Simulation summary

We ran PBEsol on PdPtBe2 (I4/mmm) and found that its computed VBM–CBM gap is 0.00 eV.
When RbBaAlF6 (#216) is calculated with r2SCAN, the density is 4.44 g cm⁻³, the energy relative to the most stable decomposition products is 4 meV/atom and the cohesive energy is 5.14 eV/atom.